Simulation summary

Task: estimate the PBEsol result for the band of the O-H stretch of weakly hydrogen-bonded OH bonded to Si (one mode per cell) at the reacting site after the step Hf-O-H* + SiMe3(NMe2) → Hf-O-SiMe3* + HNMe2 (earlier: HfCl4 binds at O-H and loses Cl as HCl, then H2O replaces the grafted group's Cl with OH, releasing HCl (three times)) on hydroxylated (101) face of α-cristobalite SiO2 with 4.9 OH nm⁻² present as single silanols (1.6 nm² supercell) (remark: not checked against measurements; another conformer than in r2SCAN+rVV10; a dipole slope is far from the other methods'; the product may have lower forms).
Answer: infrared intensity per cell for polarization perpendicular to the surface 13 km/mol